Simulation summary

| Compound | Functional | Strongest Raman line [cm-1] |
|---|---|---|
| Heusler GdAg₂In | r²SCAN | 87 |
| Heusler Co₂ZrSn | r²SCAN | 192 |